Compound; Space group; Case; Theory; Remark; Result
GaAlSe2; -; substitutional Bi impurity at the Se site (next to 3 Ga) in a sheet, 12.5% Bi-doped; hybrid DFT (HSE06); doubtful; work function φ 5.04 eV
HfTi2O (100) surface; #65; 6.9 Å thick film; HSEsol+SOC; -; work function φ 4.09 eV
Ba2SrB2O6; #166; -; hybrid DFT (HSE06); -; "computed widest band gap in the vicinity of the Fermi level 5.191 eV; computed occupied-unoccupied gap 5.191 eV"
PtTiNb2S8; #156; substitutional Zr impurity at the Nb site (site 2 of 2), on 1 of 8 sublattice sites; GFN1-xTB (tight binding); -; density of electronic states g(E) within roughly 0.4 eV on either side of the Fermi level 0.932 states/eV per atom
W4Ge3Si5; Amm2; -; MS-B86bl; -; formation energy -0.17 eV per atom
NiBi; #63; -; DFT-PBEsol; -; atomic volume 18.3 Å³ per atom
Hf2CBi (11-20) surface; #194; 6.8 Å thick film; DFT-PBEsol; -; work function φ 4.02 eV
RhAgTe4; #10; substitutional Sb impurity at the Ag site, on 1 of 4 sublattice sites; optPBE-vdW; doubtful: it includes the strain energy of another functional's geometry; energy of substitution 0.05 eV
Co4PdNi; Amm2; (110) surface, 6.4 Å film; hybrid DFT (HSE06); doubtful: the cells may be in different spin or electronic states, so their differences needn't come from the stated change; "density of electronic states g(E) within roughly 0.2 eV on either side of the Fermi level 0.197 states/eV per atom; spin polarization near the Fermi level 1.01 %; largest atomic spin magnetic moment 2.251 μB"
NbPd; P4/mmm; (110) surface, 9.8 Å film; DFT (LDA); -; computed bandgap 0.00 eV
In3Ga2As2Sb3; #119; -; optB88-vdW; doubtful: it includes the strain energy of another functional's geometry; formation energy -0.13 eV per atom
KLi2SbSe4 (100) surface; #121; 3.5 Å thick film; hybrid DFT (HSE06); -; computed lowest direct bandgap 2.856 eV
In2Al3P3As2; Cm; (010) surface, 6.1 Å film; PET-OMAD-S (machine-learned potential); -; surface formation energy 0.80 J m-2
Y5Ga3Ge; Cm; -; N12; -; density of electronic states g(E) within roughly 0.4 eV on either side of the Fermi level 0.745 states/eV per atom
Zr2Ni3CuGa2; #156; substitutional Pb impurity at the Ga site (next to 3 Cu and 3 Ni), on 1 of 8 sublattice sites; r2SCAN+SOC; doubtful: it includes the strain energy of another functional's geometry; energy of substitution 1.43 eV
Sn3Si5; #115; neutral Si vacancy defect (next to 2 Si and 2 Sn), 32-site supercell; DFT-PBEsol; -; "mean outward relaxation of the nearest neighbours around the defect -0.314 Å; maximum host-atom displacement 0.834 Å"